At the G0W0@r2SCAN (with r2SCAN's spin-orbit coupling added) level, RbKLa2S4 (Pnma) shows a calculated least direct gap by G0W0 with spin-orbit coupling of 4.12 eV and a calculated excess of the least direct gap over the band gap by G0W0 with spin-orbit coupling of 0.01 eV.